Simulation summary

With LAK on r²SCAN geometries, we obtain for an O atom (bonded to 1 In, 1 Ga and 1 Zn at 1.82 to 2.13 Å) in low-density non-crystalline InGaZnO4 (mass density 4.75 g/cm³) (quenched structure 4, no defects) (remark: such values missed their lab check; a learned potential made the glass) a NQCC C_Q for ¹⁷O of 4.90 MHz.
Calculations on an O atom (bonded to 3 In and 1 Zn at 2.06 to 2.27 Å) in amorphous ternary oxide containing indium and zinc in a mole ratio of 1 to 1 (quenched structure 3, no defects) with LAK on r²SCAN geometries (remark: such values missed their lab check; a learned potential made the glass) yield a NQCC C_Q for ¹⁷O of -1.84 MHz.
Calculations on an O atom (bonded to 2 In and 1 Zn; to 3 In and 1 Ga without the defect; 1.69 Å from the defect) at an O vacancy holding two H (charge +2; as one H on metal and a hydroxyl; the missing O was bonded to 1 In, 1 Ga and 1 Zn; nearest metals Ga at 1.8 Å, Zn at 2.1 Å, In at 2.1 Å, Ga at 3.0 Å and Zn at 3.6 Å) in amorphous In-Ga-Zn oxide (In:Ga:Zn = 2:1:1) with DFT (r2SCAN) (remark: such values missed their lab check; a learned potential made the glass; includes a lasting rearrangement of the glass) yield a NQCC C_Q for ¹⁷O of 1.97 MHz and a η (EFG) of 0.27.
Calculations on an O atom (bonded to 2 In and 1 Ga at 1.81 to 2.24 Å) in amorphous 2:2:1 indium-gallium-zinc oxide (quenched structure 5, no defects) with r²SCAN with semicore states (remark: such values missed their lab check; a learned potential made the glass) yield a NQCC C_Q for ¹⁷O of 4.83 MHz.
With HSE06 on r²SCAN geometries, we obtain for an O atom (bonded to 4 In at 2.10 to 2.21 Å) (the higher in coupling of 2 such) in glassy In2O3 (quenched structure 4, no defects) (remark: such values missed their lab check; a learned potential made the glass) a NQCC C_Q for ¹⁷O of -1.35 MHz.
With DFT (r2SCAN), we obtain for an O atom (bonded to 2 In and 2 Zn; 3.62 Å from the defect) at interstitial H (charge -1; as a hydroxyl; nearest metals Zn at 2.4 Å, Zn at 2.6 Å, Ga at 2.7 Å, In at 2.8 Å and In at 2.8 Å) in amorphous 4:2:3 indium-gallium-zinc oxide (remark: such values missed their lab check; a learned potential made the glass; metals trap two of the electrons, and in HSE06 such forms are almost never as stable as charge +1) a NQCC C_Q for ¹⁷O of -2.00 MHz and a η (EFG) of 0.77.
With DFT (r2SCAN), we obtain for an O atom (bonded to 2 In and 2 Zn; 3.08 Å from the defect) at an O vacancy holding one H (charge +1; as H on metal; the missing O was bonded to 2 In, 1 Ga and 1 Zn; nearest metals In at 2.0 Å, In at 2.2 Å, Zn at 2.5 Å, Ga at 2.8 Å and Zn at 3.6 Å) in amorphous 5:1:3 indium-gallium-zinc oxide (remark: such values missed their lab check; a learned potential made the glass; the structure isn't a minimum in HSE06) a NQCC C_Q for ¹⁷O of -1.98 MHz and a η (EFG) of 0.81.
Calculations on an O atom (bonded to 2 In and 1 Ga at 1.88 to 2.13 Å) in amorphous 2:1:3 indium-gallium-zinc oxide (quenched structure 2, no defects) with HSE06 on r²SCAN geometries (remark: such values missed their lab check; a learned potential made the glass) yield a NQCC C_Q for ¹⁷O of 3.96 MHz.
With DFT (r2SCAN), we obtain for an O atom (bonded to 4 Zn; 3.51 Å from the defect) at an O vacancy holding two H (charge 0; as two H on metals; the missing O was bonded to 4 Zn; nearest metals Zn at 1.7 Å, Zn at 1.8 Å, Zn at 2.8 Å, Zn at 2.9 Å and Zn at 3.7 Å) in amorphous ternary oxide containing gallium and zinc in a mole ratio of 1 to 5 (remark: such values missed their lab check; a learned potential made the glass; the sign means little, as η is near 1) a NQCC C_Q for ¹⁷O of -1.97 MHz and a η (EFG) of 0.95.
With DFT (r2SCAN), we obtain for an O atom (bonded to 3 Ga; 3.56 Å from the defect) at an O vacancy holding one H (charge +1; as H on metal; the missing O was bonded to 2 Ga and 1 Zn; nearest metals Ga at 2.0 Å, Ga at 2.0 Å, Zn at 2.9 Å, Ga at 3.2 Å and Ga at 3.3 Å) in amorphous 1:3:2 indium-gallium-zinc oxide (remark: such values missed their lab check; a learned potential made the glass) a NQCC C_Q for ¹⁷O of 6.36 MHz and a η (EFG) of 0.13.
Calculations on an O atom (bonded to 4 In; 3.86 Å from the defect) at interstitial H (charge -1; as a hydroxyl; nearest metals Zn at 2.4 Å, Zn at 2.5 Å, In at 2.7 Å, Zn at 2.9 Å and Zn at 3.3 Å) in amorphous 5:1:6 indium-gallium-zinc oxide with LAK on r²SCAN geometries (remark: such values missed their lab check; a learned potential made the glass; it may ionize in a larger cell; metals trap two of the electrons, and in HSE06 such forms are almost never as stable as charge +1) yield a NQCC C_Q for ¹⁷O of 2.75 MHz.
With HSE06 on r²SCAN geometries, we obtain for an O atom (bonded to 1 In and 3 Zn; 3.40 Å from the defect) at an O vacancy (charge +2; the missing O was bonded to 2 In, 1 Ga and 1 Zn; nearest metals In at 2.0 Å, Zn at 2.2 Å, Ga at 2.3 Å, In at 2.7 Å and Zn at 3.3 Å) in amorphous 1:3:6 indium-gallium-zinc oxide (remark: such values missed their lab check; a learned potential made the glass; includes a lasting rearrangement of the glass) a NQCC C_Q for ¹⁷O of -2.12 MHz.